Simulation summary

Ti3Mo2 (R-3m, rhombohedral), (0001) surface plane, 13.7-Å-thick slab by hybrid DFT (HSE06) -> E_vac − EF 3.58 eV
VPt (P4/mmm, tetragonal), (101) surface plane, 19.8-Å-thick slab by DFT (r2SCAN) -> E_vac − EF 5.06 eV